* ordered CdS0.625Te0.375 in Cm, neutral V_{Te} (site 3 of 3), vs. pure elements, 32 atoms/cell: rev-vdW-DF2 (remark: doubtful: it includes the strain energy of another functional's geometry) energy of formation 1.8 eV
* Ga8P3As5 in R3m, neutral P-on-Ga antisite (site 5 of 8), 48-atom cell, from the pure elements: GGA-PBEsol energy of formation 2.5 eV
* Tl6SBr4 in P4/mnc, neutral V_{S}, vs. pure elements, 44 atoms/cell: HSE (remark: doubtful: it includes the strain energy of another functional's geometry) energy of formation 2.4 eV
* Bi2Ba5P in P-1, neutral Bi_{P}, vs. pure elements, 32 atoms/cell: GGA-PBEsol energy of formation 0.7 eV
* L12 scandium trialuminide, neutral Sc_{Al}, 32-atom supercell, Sc-rich conditions: PET-OMat-S (machine-learned potential) energy of formation 0.0 eV
* BaCaBiBr in R-3m, neutral Ca-on-Bi antisite, 32-atom cell, from the pure elements: GGA-PBEsol energy of formation 5.0 eV
* MgLa12Al3 in P4/mmm, neutral Mg-on-La antisite (site 1 of 5), 32-atom cell, from the pure elements: HSE (remark: doubtful: it includes the strain energy of another functional's geometry) energy of formation -0.2 eV
* ZnCuHf4 in P4/mcc, neutral Zn_{Hf}, vs. pure elements, 24 atoms/cell: GGA-PBEsol energy of formation 0.4 eV
* SrRh2SiAs in I4mm, neutral H interstitial, 25-atom cell, from the pure elements: GGA-PBEsol energy of formation 0.3 eV
* coldwellite (Ag2Pd3S), neutral S_{Pd}, vs. pure elements, 24 atoms/cell: GGA-PBEsol energy of formation 1.2 eV
* CuNi3Ti2 in P-3m1, neutral Ni_{Ti}, vs. pure elements, 36 atoms/cell: GGA-PBEsol (remark: doubtful: a reported test of magnetic order or of stability may not show what is said of it) energy of formation 0.1 eV
* Pt3CaP in Pm, neutral V_{Ca}, vs. pure elements, 30 atoms/cell: r2SCAN+SOC (remark: doubtful: it includes the strain energy of another functional's geometry) energy of formation 3.7 eV
* Sn2PbMgTe4 in P2/m, neutral Pb_{Te} (next to 1 Mg, 2 Pb and 3 Sn), vs. pure elements, 32 atoms/cell: GGA-PBEsol energy of formation 1.7 eV
* InBa2Te4 in P2_1/m, neutral Te_{In}, vs. pure elements, 28 atoms/cell: r²SCAN (remark: doubtful: the k-mesh, or the interpolation on it, may be too coarse) energy of formation 2.3 eV
* Al8Zr3Y in P3m1, neutral V_{Al} (site 2 of 4), vs. pure elements, 36 atoms/cell: PET-OMat-S (machine-learned potential) energy of formation 2.0 eV
* BiIn2Pd8 in P4/mmm, neutral Bi_{i}, vs. pure elements, 33 atoms/cell: GGA-PBEsol energy of formation 1.2 eV
* In3As2Sb in P6_3mc, neutral As_{Sb}, vs. pure elements, 36 atoms/cell: r2SCAN+D3(BJ) (remark: doubtful: it includes the strain energy of another functional's geometry) energy of formation -0.4 eV
* ZrScPSe in R3m, neutral V_{Se}, vs. pure elements, 52 atoms/cell: DFT-LDA (remark: doubtful: it includes the strain energy of another functional's geometry) energy of formation 4.3 eV
* TaTi5Sb2 in P-4m2, neutral V_{Ti} (site 2 of 2), vs. pure elements, 32 atoms/cell: HSE (remark: doubtful: it includes the strain energy of another functional's geometry) energy of formation 1.3 eV
* Cu3La4S4O4 in Fmm2, neutral V_{Cu} (site 1 of 2), vs. pure elements, 30 atoms/cell: r²SCAN energy of formation 1.0 eV
* CsB3H3 in Fm-3m, neutral V_{Cs}, vs. pure elements, 28 atoms/cell: r²SCAN energy of formation 4.5 eV
* LaSi2TaO8 in I-4, neutral Ta_{Si} (site 2 of 2), vs. pure elements, 24 atoms/cell: vdW-DF-C09 (remark: doubtful: it includes the strain energy of another functional's geometry) energy of formation 1.2 eV
* MgCd6Se3Te4 in R3m, neutral Te vacancy (site 2 of 4), 42-atom cell, from the pure elements: GGA-PBEsol energy of formation 2.5 eV
* Al3RhCa2 in R-3m, neutral V_{Al}, vs. pure elements, 24 atoms/cell: r2SCAN+SOC energy of formation 1.7 eV
* HfV2MgO6 in R3, neutral v_{Mg}, vs. pure elements, 40 atoms/cell: r²SCAN energy of formation 4.1 eV
* Y3AuAl3Si2 in P31m, neutral Si vacancy, 27-atom cell, from the pure elements: r²SCAN energy of formation 1.9 eV
* CoTl3Cl5 in I4/mcm, neutral V_{Cl} (4-fold site), vs. pure elements, 36 atoms/cell: HSE (remark: doubtful: it includes the strain energy of another functional's geometry) energy of formation 3.2 eV
* RuRhCo in I4mm, neutral Rh vacancy, 27-atom cell, from the pure elements: HSE (remark: doubtful: it includes the strain energy of another functional's geometry) energy of formation 1.7 eV
* Sc4SbTe3 in I4/mmm, neutral V_{Te} (site 1 of 2), vs. pure elements, 32 atoms/cell: HSE (remark: doubtful: it includes the strain energy of another functional's geometry) energy of formation 3.6 eV
* Co5Si3 in P6_3/mcm, neutral V_{Co} (8-fold site), 32-atom supercell, Co-rich conditions: r²SCAN (remark: doubtful) energy of formation 0.2 eV
* BiCoLa2Ca in P4/mmm, neutral Bi_{i}, vs. pure elements, 30 atoms/cell: r2SCAN+rVV10 energy of formation 1.7 eV
* ordered Si3.5Ge1.5C2 in R3, neutral V_{C} (site 2 of 2), vs. pure elements, 42 atoms/cell: r²SCAN energy of formation 2.1 eV